Si4CGe3 (#38) (+1.6% uniaxial strain parallel to [010]) was studied in PBE+D3(BJ), where its average volume per atom equals 18 Å³ per atom. Within PBE, rutile HfO2 (#136) is found to have a crystal density of 9.181 g cm⁻³, a mean nearest-neighbor separation of 2.095 Å, an a-axis lattice constant of 4.859 Å, a lattice parameter c of 3.224 Å and a shortest interatomic distance involving Hf of 2.095 Å. In experiments on HfO2 (phase not stated), the density is 10.108 g/cm³ (X-ray diffraction).